formula & space group & method & E_f [eV atom⁻¹] \\
\hline
TlZn2NpBr8 & R-3 & r2SCAN+rVV10 & -1.25 \\